Simulation summary

Crystal; Space group; Case; Theory; Remark; Result
NaLiHgF6; P312; -; PET-MAD-S 1.6 (machine-learned potential); -; "Hill shear modulus 13.61 GPa; aggregate Young's modulus Y (VRH) 35.90 GPa; second-order elastic constant C11 58.31 GPa; second-order elastic constant C12 34.42 GPa; second-order elastic constant C13 22.29 GPa; second-order elastic constant C33 37.18 GPa"
Ba2ScRuO6; Fm-3m; -; rSCAN; not the ground state; total magnetic moment per atom 0.30 μB per atom
MgTlBiCl6; P312; +1.2% biaxial strain in the (11-20) plane; DFT-PBEsol; -; "ΔE vs. the undeformed cell 0.557 meV per atom; avg. in-plane stress (+ = tension) 0.246 GPa"
TaAu3; P4/mmm; -; BEEF-vdW; -; average volume per atom 18.2 Å3/atom
MoTeS4; P2/m; under biaxial strain of +3% in the (100) plane, other dimensions fixed; PBEsol+SOC; -; "D(E) averaged from about 0.2 eV below to about 0.2 eV above EF 0.346 states/eV per atom; maximum site-projected spin moment 1.670 μ_B; largest orbital moment magnitude on any atom 0.054 μ_B"
CdBe5S5Se; P3m1; -; r2SCAN-L; -; average volume per atom 16.4 Å3/atom
In8SnPb; C2/m; -; DFT (r2SCAN); doubtful: two programs disagree under PBEsol; lattice parameter a 28.21 angstrom
ordered In0.5Ga0.5As0.25P0.75; C2; -; DFT-PBEsol; -; average volume per atom 23.2 Å3/atom